{"formula": "In5Bi3O", "sg": "I4/mcm", "xc": "r²SCAN+rVV10", "density [g/cm3]": 8.55, "energy relative to the most stable decomposition products [meV atom⁻¹]": 127, "cohesion energy [eV per atom]": 2.89, "total DOS at the Fermi energy [per eV per atom]": 0.36}
{"formula": "BaTiO3", "sg": "Pnma", "xc": "r²SCAN", "E_f [eV per atom]": -3.27, "lab value": "BaTiO3 (P4mm): formation enthalpy = -1653 kJ/mol (298 K)"}
{"formula": "Ag2Ge13O24", "sg": "P2_1/c", "xc": "r²SCAN", "density [g/cm3]": 6.30, "energy relative to the most stable decomposition products [meV atom⁻¹]": 37, "cohesion energy [eV per atom]": 4.83, "total DOS at the Fermi energy [per eV per atom]": 0.01}
{"formula": "LiZn3InS5", "sg": "P1", "case": "phosphorus substitutional on sulfur", "xc": "the study of a defect (r²SCAN+rVV10, against HSE06's band edges, with one trapped carrier's self-interaction removed)", "mid-gap defect formation energy in the most favourable chemical-potential limit [eV]": 0.34}
{"formula": "ordered Ga0.5Al1.5Te3", "sg": "P1", "xc": "r²SCAN+rVV10", "density [g/cm3]": 4.81, "energy relative to the most stable decomposition products [meV atom⁻¹]": 2, "cohesion energy [eV per atom]": 3.42}
{"formula": "Li2HgIn2S5", "sg": "Cm", "xc": "r²SCAN", "E_f [eV per atom]": -0.94}
{"formula": "(001)-oriented Ta2Co2GaSb surface", "sg": "Pmc2_1", "xc": "r²SCAN+rVV10", "surface energy [J m⁻²]": 1.85}
{"formula": "NaIrBi", "sg": "I4/mmm", "xc": "r²SCAN+rVV10", "bulk modulus K [GPa]": 50}
{"formula": "Sc8C5F3", "sg": "P-4m2", "xc": "r²SCAN", "E_surf for the lowest-energy termination of the most easily formed face [J m⁻²]": 1.07, "work function ϕ of the energetically favoured termination of the easiest-to-form crystal face [eV]": 2.95}
{"formula": "V2Mo4O17", "sg": "P-1", "xc": "r²SCAN", "cell volume per atom [A^3/atom]": 13.7}
{"formula": "RbVN2", "sg": "I-42d", "xc": "r²SCAN+rVV10", "cell volume per atom [A^3/atom]": 16.8}
{"formula": "Y2GaHf3N3", "sg": "Cmcm", "xc": "r²SCAN", "cell volume per atom [A^3/atom]": 15.7}
{"formula": "Fe2Cr3O12", "sg": "R-3", "xc": "r²SCAN+U+rVV10", "net spin moment [Bohr magnetons per atom]": 0.00}
{"formula": "(010)-oriented PdRuTe4 surface", "sg": "P2_1/c", "case": "sites: 2", "xc": "RPA, on RPBE's structures", "ΔE_ads of CO at the RPA level [eV]": -1.54}
{"formula": "Zn2P2S6", "sg": "C2/c", "xc": "r²SCAN+rVV10", "E_f [eV per atom]": -0.49}
{"formula": "(100)-oriented La32NTe23 surface", "sg": "I-4", "xc": "r²SCAN+rVV10", "WF [eV]": 3.18}